First-principles data

Within DFT-PBEsol, the band of the antisymmetric deformation of SiH3 bonded to Si (2 modes per cell) at the reacting site after the step SiH4(g) → SiH3* + H* (at the two atoms of one dimer (bare Si and bare Si)) on clean Si0.5Ge0.5(001)-2×1 (2.5 nm² surface cell) (remark: not checked against measurements; the product may have lower forms) is found to have an IR intensity per cell with the field normal to the surface of 2.4 km/mol.
Within DFT-HSE06, Mg on Hf's site next to interstitial H in monoclinic HfO2 (P21/c) (charge 0, spin 1/2, about C1 symmetry, nucleus: O with 2 Hf at 2.06 to 2.10 Å and 1 O at 2.34 Å, with the most spin) (remark: this charge is never the stable one) is found to have an integrated p spin density inside the atomic PAW sphere of 0.583 electrons.
Within G0W0@r²SCAN + r²SCAN relaxation energies, Pb on Si's site in α-quartz SiO2 (P3221) (remark: spin-orbit coupling matters here, and is left out; the host's gap may be too narrow; not converged with the cell's size; not checked against measurements) is found to have a (1-/0) level relative to the valence band maximum of 5.67 eV and a (2-/1-) level relative to the valence band maximum of 5.79 eV.
The reaction O(surface) + H2S(g) → S(surface) + H2O(g) on initially bare bixbyite In2O3(111), after replacing 0.6 O per nm² by S (1.78 nm² supercell) was studied in (RPA+rSE)@PBEsol//r²SCAN+rVV10 (remark: not checked against measurements), where its mean ΔE$_{rxn}$ from zero up to this coverage equals -1.02 eV.
Hf2Pt3 (I4/mmm) (r2SCAN structure) was studied in LAK (remark: the lattice has imaginary phonons at 295 K in one or more functionals), where its specific Sharvin conductance, (001) plane equals 0.421 ×10¹⁵ S/m², its specific Sharvin conductance, (100) plane equals 0.582 ×10¹⁵ S/m², its specific Sharvin conductance, (110) plane equals 0.632 ×10¹⁵ S/m², its specific Sharvin conductance, (101) plane equals 0.580 ×10¹⁵ S/m² and its specific Sharvin conductance, (111) plane equals 0.629 ×10¹⁵ S/m².
A native O interstitial (O$_{i}$) in Ga1 In1 O4 Zn1 (P2/m) (Ga and Zn ordered in rows, charge -1, spin 1/2, about Cs symmetry, nucleus: O with 1 Ga at 1.96 Å and 3 In at 2.12 to 2.34 Å, 4.45 Å from the atom with the most spin) was studied in PBEsol on HSE06 geometries (remark: this charge is never the stable one; the state is in doubt), where its isotropic ¹⁷O hyperfine constant A$_{iso}$ equals -27.5 MHz, its electron–nuclear dipolar coupling constant T for ¹⁷O (A∥ = A$_{iso}$ + 2T) equals -13.8 MHz, its quadrupolar coupling constant χ of oxygen-17 equals 1.27 MHz and its net unpaired spin inside the atomic Voronoi polyhedron equals 0.085 electrons.
Within DD-RSH-CAM, a H substitutional on O (HO) in cubic SrTiO$_3$ (Pm$\bar{3}$m) (remark: this method missed its lab check on levels) is found to have an emission bandwidth at room temperature for hole capture by a center of charge 0 of 0.63 eV.
Pd on Si's site in CoSi2 (Fm-3m) was studied in RPBE + defect scattering theory (remark: not checked against measurements), where its residual resistivity per atomic percent in the dilute limit equals 25.9 μΩ cm per at.%.
Within transition-state theory on r²SCAN+rVV10, the reaction [C4H9S]* + Ru(cymene)(chd) → [C4H9S]Ru(cymene)* + chd (Ru(cymene)(chd) = (1,3-cyclohexadiene)(p-cymene)ruthenium) at a full inhibitor layer of butanethiol (bound by BuSH → C4H9S* + ½ H2; 5.7 per nm²), less one molecule per cell, on bare Ru(0001) slab (1.57 nm² surface unit cell, gas-phase pressure of 10 Pa) (remark: not checked against measurements; from a constrained structure, not a true saddle; its electronic state is in doubt; with estimated vibrations) is found to have a log10 of the first-order pre-exponential factor for reaction of the adsorbed species in s⁻¹ at 250 °C of 12.3 and a log10 of the forward rate constant from the adsorbed state (s⁻¹) at 250 °C of -32.7.
*CH$_4$ → *CH$_3$ + *H on the Al/Rh-terminated RhAl(110) facet was studied in optB88-vdW//rev-vdW-DF2 (remark: the same calculation in rev-vdW-DF2 missed its lab check), where its activation barrier relative to the adsorbed reactant equals 0.92 eV and its transition-state energy referenced to the vapour-phase reactant equals 0.77 eV.
H_i in a-In-Ga-Zn-O (In:Ga:Zn = 1:4:1) (mean over sites, E$_F$ = E$_c$, versus ½H$_2$) was studied in DD-PBE0 (remark: a learned potential made the glass; not checked against measurements), where its formation energy of the defect in the +1 charge state equals 0.17 eV and its E$_f$ (q = -1, hydride only at q = -1) equals 0.36 eV.
Within PBEsol + harmonic transition-state theory on rescaled r²SCAN geometries and vibrations, N migration by the interstitial mechanism in Ti (P63/mmc) (in the slowest direction, within the (001) plane) (remark: the same calculation in r2SCAN missed its lab check on diffusivities) is found to have a common logarithm of the diffusion constant in m² s⁻¹ at 100 °C of -38.1, a common logarithm of the diffusion constant in m² s⁻¹ at 400 °C of -23.7, a common logarithm of the diffusion constant in m² s⁻¹ at 800 °C of -17.1, an effective activation energy of diffusivity, −k$_B$ d(ln D)/d(1/T), at 400 °C of 2.39 eV and a base-10 logarithm of the Arrhenius prefactor for diffusion in m²/s at 400 °C of -5.9.